First-principles data

detailed balance with unit sticking on optB88-vdW//rev-vdW-DF2 predicts that Ti(C6H6)2 adsorbed on Al-terminated Al3Ti(110) (remark: the same calculation in rev-vdW-DF2 missed its lab check on binding energies) has a common logarithm of the desorption rate coefficient k_des in s⁻¹ at 200 °C of 8.3, a common logarithm of the desorption rate coefficient k_des in s⁻¹ at 300 °C of 9.7 and a common logarithm of the desorption rate coefficient k_des in s⁻¹ at 400 °C of 10.7. r2SCAN+rVV10 gives perovskite SrTiO3 with 1 Zr for Ti in 4 formula units ((001) film at 0% biaxial strain, space group P1) (remark: not checked against measurements; for one orientation of the dopants) a theoretical VBM–CBM gap of 2.71 eV. PBEsol ΔSCF on r2SCAN+rVV10 geometries gives a surface Zn atom (bonded to 4 O; 1.7 Å below the adsorbate-free surface's top heavy atom) beside intact adsorbed SiH3(NiPr2) on bare non-crystalline InGaZnO4 (coverage = 0.86/nm2) (remark: its lab check passed, but had no case like this; one small patch, and a learned potential made the glass; partly dissociated, with a bond stretched by over 18%; at best metastable, as a reacted form is lower; a bond of the surface opens) a ΔBE(Zn 2p3/2) vs. the substrate peak of 0.10 eV. HSE06 gives a complex of a Ga vacancy and 3 added H near the a-HfO2/a-InGa3Zn2O8 interface (3.0 Å from interface 1 on the amorphous InGa3Zn2O8 side) (remark: one site in one model; includes a wider rearrangement of the stack; this method missed its lab check) a +3/0 trap level above the valence band edge of amorphous InGa3Zn2O8 of 1.58 eV.